formula & symmetry & case & theory & remark & result \\
\hline
Zr$_{2}$CuZn$_{6}$ & - & slab cut parallel to the (0001) plane, thickness t ≈ 11 Å (ordered-cell indices), Hg substitution at the outermost Zn sites & N12 & - & work function 4.2 eV \\
hexagonal BaAgSb & P6$_{3}$/mmc & point defect Cd$_{\mathrm{Ag}}$, substituted fraction x = 1/8 & r2SCAN+rVV10 & - & substitution energy 0.6 eV \\
BaCu2O2 & I41/amd & Sr substituting for Ba, 1 in 6 & r2SCAN0 & - & computed widest gap near the Fermi level 3.641 eV; computed gap between filled and empty levels 3.641 eV \\
(100)-oriented tetragonal Y$_{4}$BiTe$_{3}$ surface & I4/mmm & film 15.3 angstroms in thickness & DFT-HSE06 & - & computed band gap 0.0 eV \\
FrZnI3 & Cmc21 & (010) surface, 7.4 Å film & DFT-r2SCAN & - & surface energy 0.1 J/m2 \\
tetragonal NaAg$_{2}$Cl$_{3}$ & I4/mmm & point defect Se$_{\mathrm{Cl}}$ (next to 5 Ag and 1 Na), substituted fraction x = 1/15 & SCAN & doubtful: it includes the strain energy of another functional's geometry & substitution energy 1.7 eV \\
(100)-oriented monoclinic K$_{2}$CdSbH surface & P2$_{1}$/m & film 7.1 angstroms in thickness & DFT (LDA) & - & ionization energy 1.9 eV \\
monoclinic MnRh$_{2}$TeO$_{8}$ & P2/m & point defect He$_{\mathrm{i}}^{0}$, 24-atom host supercell & DFT-HSE06 & - & density of states within about 0.4 eV of the Fermi level 0.030 states/eV per atom; spin polarisation near the Fermi level 11.46 %; net spin moment of the cell 6 μB; largest spin moment on one atom 2.815 μB \\
hexagonal PtAg$_{5}$ & P$\bar{6}$m2 & point defect Cu$_{\mathrm{Ag}}$ (site 2 of 3), substituted fraction x = 1/20 & DFT-r2SCAN & doubtful & density of states within about 0.4 eV of the Fermi level 0.332 states/eV per atom \\
monoclinic ordered WTe$_{1.25}$S$_{0.75}$ & Cm & - & r2SCAN+rVV10 & doubtful & mean electron mass 0.54 m_e \\
tetragonal Co$_{4}$Ni & I4/m & - & HSE12s & doubtful: the cell isn't fully relaxed & computed band gap 0.0 eV \\
Sn2GeSi & P-6m2 & neutral Li interstitial, 32-atom cell & DFT-r2SCAN & - & density of states within about 0.4 eV of the Fermi level 0.196 states/eV per atom \\
monoclinic ordered Sn$_{0.25}$Ge$_{0.25}$Si$_{0.5}$O$_{2}$ & P2 & point defect V$_{\mathrm{Si}}^{0}$ (site 1 of 2), 24-atom host supercell & PBEsol+SOC & - & net spin moment of the cell 4 μB; largest spin moment on one atom 0.519 μB; largest orbital moment on one atom, in size 0.003 μB \\
monoclinic Pb$_{7}$S$_{3}$Se$_{4}$ & C2/m & - & DFT (LDA) & doubtful: it includes the strain energy of another functional's geometry & energy of formation -0.5 eV/atom \\
monoclinic NaSO$_{2}$Br & P2$_{1}$/m & point defect S$_{\mathrm{Br}}^{0}$, 30-atom supercell, elemental reference states & DFT-PBEsol & - & defect formation energy 1.9 eV \\
tetragonal PbTiO$_{3}$ & P4mm & vanadium-on-titanium substitution, x_V = 12.5% & DFT-PBEsol & doubtful: it relaxed to a cell whose proportions differ from the given one's by over 8% & net spin moment of the cell 1 μB; largest spin moment on one atom 0.630 μB \\